DFT results

[r2SCAN] In5NP2As2 in Cm, No. 8: unit cell dimension a = 7.120 Å, lattice parameter b = 4.111 Å, unit-cell edge length c = 17.02 Å
[PBE+D3(BJ)] InGa3TeSe3 in P3m1, No. 156, Pb-for-In substitution, substitution level 1/4: unit cell dimension a = 3.921 Å, unit-cell edge length c = 16.35 Å, mean distance between the dopant and its 4 nearest neighbours = 2.879 Å, relative change in volume per atom = 1.034 %